Task: estimate the GGA-PBEsol result for a neutral vacancy on the silicon sublattice (VSi) (site 1 of 3) in Ta2Si3C5 in R3m (periodic cell with 40 atoms).
Answer: average outward breathing displacement of the defect's nearest neighbours 0.175 angstrom and largest atomic shift in the host crystal 0.193 angstrom

Task: estimate the r²SCAN result for a neutral indium antisite on the scandium site (InSc) (site 2 of 3) in ordered In0.5Ga0.125Sc0.375N in P3m1 (periodic cell with 48 atoms).
Answer: average outward breathing displacement of the defect's nearest neighbours 0.065 angstrom and largest atomic shift in the host crystal 0.130 angstrom

Task: estimate the GGA-PBEsol result for a neutral tantalum antisite on the scandium site (TaSc) in ScTaC2 in P63/mmc (periodic cell with 32 atoms).
Answer: average outward breathing displacement of the defect's nearest neighbours -0.060 angstrom and largest atomic shift in the host crystal 0.065 angstrom

Q: What does GGA-PBEsol give for a neutral C vacancy in HfZrC2 in R-3m (28-atom cell)?
A: The average outward breathing displacement of the defect's nearest neighbours is 0.081 angstrom and the largest atomic shift in the host crystal is 0.084 angstrom.

Task: estimate the GGA-PBEsol result for a neutral S vacancy in TlBiS2 in R-3m (28-atom cell).
Answer: average outward breathing displacement of the defect's nearest neighbours -0.077 angstrom and largest atomic shift in the host crystal 0.155 angstrom

Task: estimate the GGA-PBEsol result for a neutral vacancy on the germanium sublattice (VGe) (next to 4 Si) in ordered Ge0.6Si0.4 in R-3m (periodic cell with 30 atoms).
Answer: average outward breathing displacement of the defect's nearest neighbours -0.371 angstrom and largest atomic shift in the host crystal 0.664 angstrom

Q: What does GGA-PBEsol give for a neutral vacancy on the zinc sublattice (VZn) in Sr3Zn4Sb4 in C2/m (periodic cell with 33 atoms)?
A: The average outward breathing displacement of the defect's nearest neighbours is 0.022 angstrom and the largest atomic shift in the host crystal is 0.485 angstrom.

Task: estimate the r²SCAN result for a neutral silicon antisite on the germanium site (SiGe) in GeSi4C in P3m1 (periodic cell with 24 atoms).
Answer: average outward breathing displacement of the defect's nearest neighbours -0.026 angstrom and largest atomic shift in the host crystal 0.036 angstrom

Q: What does GGA-PBEsol give for a neutral vacancy on the silver sublattice (VAg) (7-fold site) in BaAg4Sb2 in R-3m (periodic cell with 28 atoms)?
A: The average outward breathing displacement of the defect's nearest neighbours is -0.167 angstrom and the largest atomic shift in the host crystal is 0.257 angstrom.

Q: What does GGA-PBE give for a neutral arsenic antisite on the germanium site (AsGe) in GeAlAsSe in P4/mmm (periodic cell with 32 atoms)?
A: The average outward breathing displacement of the defect's nearest neighbours is -0.010 angstrom and the largest atomic shift in the host crystal is 0.018 angstrom.

Task: estimate the PBE+D3(BJ) result for a neutral vacancy on the selenium sublattice (VSe) (3-fold site) in rhombohedral antimony(III) selenide in R-3m (periodic cell with 35 atoms).
Answer: average outward breathing displacement of the defect's nearest neighbours -0.136 angstrom and largest atomic shift in the host crystal 0.158 angstrom

Task: estimate the DFT-LDA result for a neutral Hf-on-Al antisite (site 1 of 4) in Al4HfZrC5 in R3m (33-atom cell).
Answer: average outward breathing displacement of the defect's nearest neighbours 0.072 angstrom and largest atomic shift in the host crystal 0.183 angstrom